Calculated properties

harmonic transition-state theory on optB88-vdW//rev-vdW-DF2 run on reaction NiCp2* + H* → Ni(Cp)* + CpH* on Al-terminated Ni2Al3(10-11) (remark: the same calculation in rev-vdW-DF2 missed its lab check on barriers; the path may rise further; only an estimate, as no saddle converged) finished: log10 of the site-normalized forward rate constant in s⁻¹ at unit coverages, 200 °C = -6.0, log10 of the site-normalized forward rate constant in s⁻¹ at unit coverages, 300 °C = -2.6, log10 of the site-normalized forward rate constant in s⁻¹ at unit coverages, 400 °C = -0.2, log10 of the backward rate constant in site⁻¹ s⁻¹ at 300 °C and unit coverages = -27.1
DD-PBE0 on HSE06 geometries run on m-hafnium(IV) oxide, Si incorporated on the Hf sublattice adjacent to Si incorporated on the Hf sublattice, charge +1, spin 1/2, about C1 symmetry, nucleus: Hf with 7 O at 2.03 to 2.27 Å, 3.39 Å from the atom with the most spin (remark: the isotropic part lacks core polarization) finished: ¹⁷⁷Hf isotropic hyperfine parameter a_iso = -7.33 MHz, ¹⁷⁷Hf anisotropic hyperfine parameter b (A∥ = a + 2b) = 0.75 MHz
rev-vdW-DF2 on r²SCAN+rVV10 geometries run on one Ne guest atom on free-standing monolayer 1H-MoSe2 in which one Se of the top face is swapped for O (remark: r2SCAN+rVV10 missed its lab check on the few such cases measured) finished: physisorption energy on the upper side, negative if bound = -0.063 eV
r2SCAN run on amorphous In-Ga-Zn oxide (In:Ga:Zn = 2:1:2), Ga atom (bonded to 4 O; 3.96 Å from the defect) at an O vacancy (charge 0; the missing O was bonded to 2 In and 1 Zn; nearest metals In at 1.7 Å, In at 1.9 Å, Zn at 2.0 Å, Zn at 2.9 Å and Ga at 3.6 Å) (remark: not checked against measurements; a learned potential made the glass; with the core hole its sign may differ) finished: initial-state Ga 1s core-level shift (CLS) from the mean Ga binding energy in the defect-free film = -0.08 eV, ΔE_B(Ga 1s, initial state) with respect to the same site in the defect-free cell = 0.01 eV